Computed values

With ωB97M-V//PBE0-D3(BJ), we obtain for gaseous Fe(dmp)3 (dmp: 3-dimethylaminopropyl) (remark: a ground state's spin is unsure) a multiplicity of the most stable spin state of 4.

With r2SCAN+rVV10 + SOC, we obtain for a freestanding 2H-phase WS₂ monolayer with one S atom replaced by W under 4% in-plane biaxial tension (remark: such values missed their lab check) a (+1/0) charge transition level above the VBM of -0.09 eV, a (+1/0) charge transition level below the CBM of 1.08 eV, a vacuum-referenced (+1/0) charge transition level of -5.76 eV, a (0/−1) charge transition level above the VBM of 1.05 eV, a (0/−1) charge transition level below the CBM of -0.06 eV and a vacuum-referenced (0/-1) charge transition level of -4.62 eV.

With r2SCAN+rVV10, we obtain for the SiHCl₃/amorphous SiO₂ adsorption system, dried surface with strained, exposed silicon and 1.4 free OH per nm² (0.69 intact molecules per nm²) (remark: one small patch, and a learned potential made the glass; the surface is metastable, as it has a lower form; at best metastable, as a reacted form is lower in r2SCAN+rVV10) a net Bader charge of the adsorbate of 0.02 e and a vacuum energy level shift on adsorption of -0.13 eV.

With ωB97M-V/SMD//B3LYP-D4 with no outer waters, we obtain for the aqueous species WO(OH)₅²⁻ (doublet state, octahedral geometry) an E(HOMO) of -6.751 eV, an energy of the lowest unoccupied molecular orbital (which may be diffuse) of 0.975 eV, a gas-to-solution transfer energy (continuum solvent model) of -928.5 kJ/mol and a μ about the COM of 3.05 D.

Calculations on the gas-phase dissociation SnMe3(CF3)⁻ → SnMe3⁻ + CF3 with ωB97M-V//ωB97X-D3(BJ) (remark: not checked against measurements; the ion is at best metastable; a dipole-bound anion wouldn't show in this basis) yield a dissociation energy (T = 0 K) of 1.47 eV.

With LAK on r2SCAN geometries, we obtain for an In atom (neighbours O at 2.10, 2.10, 2.15, 2.29 and 2.52 Å; nearest metal Ga at 2.90 Å; 4.45 Å from the defect) at an O vacancy holding one H (charge 0; as H on metal; the missing O was bonded to 1 In, 1 Ga and 1 Zn; nearest metals In at 2.0 Å, Zn at 2.1 Å, Ga at 2.5 Å, Ga at 3.2 Å and Zn at 3.5 Å) in amorphous In-Ga-Zn oxide (In:Ga:Zn = 1:2:1) (remark: not checked against measurements; a learned potential made the glass; the isotropic part lacks core polarization; this form is never the stable one in HSE06) a ¹¹⁵In hyperfine tensor average (Axx + Ayy + Azz)/3 of 1197 MHz, a ¹¹⁵In A-tensor principal value (smallest by absolute value) of 1137 MHz, an intermediate-magnitude principal value of the ¹¹⁵In hyperfine tensor of 1141 MHz and a ¹¹⁵In hyperfine coupling tensor principal component (largest in magnitude) of 1313 MHz.

With ωB97M-V//ωB97X-D3(BJ), we obtain for gaseous Si(OMe)2(StBu) (name: (tert-butanethiolato)dimethoxosilicon) (remark: not checked against measurements) an IP_ad of 5.65 eV.

With DFT-r2SCAN, we obtain for interstitial Li in amorphous Ta₅₀Si₂₀N₃₀ (seeded in the largest open-volume sites and relaxed, site-averaged) (remark: a learned potential made the glass) a q_Bader(Li) at the energy minimum of 0.83 e, a Li Bader volume at the local minimum of 2.8 Å³, a Li magnetic moment at the energy minimum of 0.0 μB and a distance from Li to its nearest neighbor at rest of 2.02 Å.

Calculations on the V_C–H complex in ZrC [Fm-3m] (H at a site neighboring 6 Zr) with r2SCAN+rVV10 on rescaled r2SCAN geometries (remark: not checked against measurements) yield an interstitial H–vacancy binding energy without zero-point correction (positive = attractive) of 1.71 eV and a vacancy trap binding energy for the hydrogen interstitial (attraction positive, r2SCAN ZPVE included) of 1.87 eV.

Calculations on aqueous-phase Si–N bond cleavage by H2O, aided by H₃PO₄, in the SiO_xN_y model cluster Si(NHSiH₃)(OSiH₃)(OH)-NHSiH₃ (with 3 extra explicit water molecules and 1 M etchant, via an associative route) with PBE0-D3(BJ)/SMD//B3LYP-D4 (remark: this method missed its lab check; ωB97M-V's Si-N barriers are far below those from measured etch rates) yield a largest free energy barrier at 25 °C measured from the reactants or any preceding minimum of 51.5 kJ/mol and a log₁₀(k_TST/s⁻¹) per bond (25 °C, [etchant] = 1 M) of 3.8.

With PBEsol + Boltzmann transport, we obtain for L12 LaSn3 [Pm-3m] (remark: the same calculation in r2SCAN missed its lab check; the lattice has imaginary phonons at 295 K in one or more functionals) a phonon contribution to the electrical resistivity at 295 K of 19.2 μΩ cm, a phonon contribution to the electrical resistivity at 373 K of 24.2 μΩ cm and a phonon contribution to the electrical resistivity at 673 K of 42.7 μΩ cm.

Calculations on the bimolecular gas-phase addition step CH₃OH + CrO₂Cl₂ → CrO(CH₃O)(OH)Cl₂ with r2SCAN-D4//ωB97X-D3(BJ) (remark: not checked against measurements) yield a 298 K reaction enthalpy of 24.1 kJ/mol.

With rev-vdW-DF2, we obtain for clean RuAl(110) with adsorbed TaCl₅ (1.00 intact molecules per nm²) (remark: at best metastable, as a reacted form is lower in r2SCAN+rVV10) a shortest Ta_ads–Al_surf bond distance of 2.63 Å.

Calculations on the third transition state in the aqueous cleavage of the Si-N bond of Si(OH)3-NHSiH3 (a cluster model of silicon nitride) by OH⁻ with N(CH3)4⁺ (3 further explicit waters, etchant at 1 mol/L, its parts already together, associative path; at this point: Si-N breaks and H transfer) with B3LYP-D4/C-PCM yield a silicon–nitrogen separation along the bond to the leaving group of 2.379 Å and an imaginary-mode frequency νi (magnitude) of 174 cm-1.

Calculations on Ga–N bond oxidation in Ga(OH)₂(H₂O)-NH₂ (GaN cluster model) by aqueous H₂O₂ (extra explicit H2O: 3, etchant: 1 mol/L, reaction type: multistep oxidation) with ωB97M-V/SMD//B3LYP-D4 (remark: this method missed its lab check; includes the metal's uptake of water; the metal may hold too few waters) yield a G(reactant complex) − G(separated reactants) at 25 °C of 9.3 kJ/mol, a Gibbs energy change at 25 °C on going from the separated reactants to transition state 1 (Ga-O formation accompanied by 2 H transfers) of 62.1 kJ/mol, a ΔG(separated reactants → intermediate) at 25 °C, with the bond still intact and a new ligand other than water on the metal of 16.7 kJ/mol and a product-complex free energy at 25 °C, referenced to the free reactants of -71.5 kJ/mol.

With HSE06 (relaxed in HSE06), we obtain for the F_O defect in a-In-Ga-Zn-O with a cation ratio of In:Ga:Zn = 2:3:1 (site average, EF at the conduction-band edge, referenced to ½F₂ and ½O₂) (remark: a learned potential made the glass; not checked against measurements; some of its traps are shallow in r2SCAN, and may ionise in a larger cell) an E_form, charge state -1 of 0.61 eV.

With PBEsol ΔSCF on r2SCAN+rVV10 geometries, we obtain for a C atom (in C6H18N3Ti; bonded to 3 H and N; one of 6 alike) of the adsorbed product of the step N-H* + Ti(NMe2)4 → N-Ti(NMe2)3* + HNMe2 on β-Si3N4(0001) with 6.0 NH2 and 6.0 NH per nm² (coverage 0.67 per nm²) (remark: its lab check passed, but had no case like this; the product may have lower forms) a C 1s binding energy (referenced to the vacuum level of the adsorbate-free surface, calibrated to one measured line) of 289.89 eV.

With ωB97M-V without VV10//ωB97X-D3(BJ), we obtain for gaseous Ni(OMe)2 (name: dimethoxonickel) a molecular dipole moment of 0.01 D.

With non-spin-polarized r2SCAN+rVV10//rev-vdW-DF2, we obtain for the O-transfer step from adsorbed CH₂CO to the Ir(211) surface, CH₂CO* → CH₂C* + O* (remark: the same calculation in rev-vdW-DF2 missed its lab check; these minima needn't be the lowest) an intrinsic forward barrier from the minimum immediately before the transition state of 0.381 eV and an ETS − E(local minimum just after the TS) of 0.621 eV.

With r2SCAN-D4//ωB97X-D3(BJ), we obtain for electron-impact polar dissociation of Ni(NH₃) gas to Ni⁻ + NH₃⁺ (remark: not checked against measurements; a ground state's spin is unsure) a minimum energy thermochemically required for the reaction at 0 K of 9.65 eV.

Calculations on Si₂H₆* → SiH₃SiH₂* + H* on Si-terminated C54-TiSi₂(111) with 8.8 Br/nm² preadsorbed (surface cell area 1.36 nm²) with RPBE//rev-vdW-DF2 (remark: not checked against measurements; the surface itself rearranges; the layer rearranges into a higher form than its reference, and a lower one may exist; an adsorbed state may be short-lived; the layer has a lower arrangement that the search missed; the search may have missed a lower arrangement of the layer; may include a further rebuilding of the surface; the layer is metastable) yield a ΔrE for separately adsorbed species of 1.23 eV.

With optB88-vdW//rev-vdW-DF2, we obtain for the decomposition CHOH* → COH* + H* over Al-terminated γ-TiAl(110) (remark: the same calculation in rev-vdW-DF2 missed its lab check) a transition-state energy relative to the adsorbed reactant of 0.32 eV.

With ωB97M-V//ωB97X-D3(BJ), we obtain for the gas-phase dissociative ionization e⁻ + ZrCpMe2 → ZrMe2⁺ + Cp + 2 e⁻ (remark: not checked against measurements) a minimum energy thermochemically required for the reaction at 0 K of 10.74 eV.

Calculations on wurtzite GaN with Ge on 12.5% of the cation sites and compensating vacancies on 4.17% of the cation sites (stress-free, one quasi-random Ga40Ge6N48 cell) with r2SCAN+rVV10 (remark: the same calculation in HSE06 missed its lab check) yield a theoretical VBM–CBM gap (counting any defect levels) of 1.25 eV.

Calculations on the aqueous equilibrium [Zr(OH)4(H2O)2] + HF ⇌ [ZrF(OH)3(H2O)2] + H2O with ωB97M-V/SMD//B3LYP-D4 with 12 explicit outer waters plus a DLPNO-CCSD(T) correction found without them (remark: not checked against measurements, and ωB97M-V/SMD's mean absolute error on binding constants is 1.8 log units) yield a log K at 25 °C of 6.4.

Calculations on the (111)[1-10] symmetric tilt grain boundary in C11b MoSi2 with DFT-r2SCAN yield a distance from the center of the largest interstitial hole to the nearest nucleus of 2.23 Å.

Calculations on NiAl (CsCl prototype), Σ5 (210)[001] symmetric tilt GB, S on Ni site (lowest-energy site, one solute atom per 0.73 nm²) with DFT-r2SCAN yield a shortest S-Ni distance from the solute of 2.14 Å, a shortest S-Al distance from the solute of 2.39 Å, a S solute charge from Bader analysis of -1.48 e and a Voronoi volume VV of solute S of 12.8 Å³.

With detailed balance with unit sticking on optB88-vdW//rev-vdW-DF2, we obtain for Zn(C2H5)(dmap) adsorbed on Ni(111) (dmap: 1-dimethylamino-2-propoxide) (remark: the same calculation in rev-vdW-DF2 missed its lab check on binding energies) a log10(k_des/s⁻¹) at 200 °C of -6.4, a log10(k_des/s⁻¹) at 300 °C of -2.1 and a log10(k_des/s⁻¹) at 400 °C of 1.0.

Calculations on gaseous CH2=CF (name: 1-fluorovinyl radical) with binary-encounter-Bethe (BEB) theory on Hartree-Fock orbitals with an ωB97M-V threshold (remark: not checked against measurements; its ionization threshold is unsure) yield a position of the maximum in the electron ionisation cross-section of 90 eV.

With DFT (LDA), we obtain for wurtzite-structure Al₀.₆₇Sc₀.₃₃N with 12.5% of its cation sites occupied by B (zero stress, single Al₂₆Sc₁₆B₆N₄₈ SQS, monodomain state) (remark: not checked against measurements) an elastic stiffness coefficient c11 (Voigt notation) of 290 GPa, an elastic stiffness coefficient c12 (Voigt notation) of 158 GPa, an elastic stiffness coefficient c13 (Voigt notation) of 130 GPa, an elastic stiffness coefficient c33 (Voigt notation) of 161 GPa and an elastic stiffness coefficient c44 (Voigt notation) of 98 GPa.

With transition-state theory on ωB97M-V//r2SCAN+rVV10, we obtain for H2O adsorbed on a full inhibitor layer of acetylacetone (enol) (bound by Hacac + OH* → C5H7O2* + H2O; 3.0 per nm²) on m-ZrO₂(-111) hydroxylated with 4.5 bridging OH nm⁻² (cell footprint 1.33 nm², gas pressure set to 10 Pa) (remark: r2SCAN+rVV10 missed its lab check on layers' densities and losses) a log10(equilibrium coverage) of the molecularly adsorbed species at 250 °C, as a fraction of sites and with reactions neglected of -4.9.

Calculations on LiGe [I4₁/amd] (cell and coordinates from the r²SCAN meta-GGA) with r2SCAN + SOC + Boltzmann transport with a constant mean free path (remark: the same calculation in r2SCAN missed its lab check) yield an apparent Hall density at T = 295 K based on the magnitude of the average RH of 1.55 ×10²² cm⁻³ and a μH/λ at 295 K (mean free path λ in nm) of 2.18 cm²/(V s).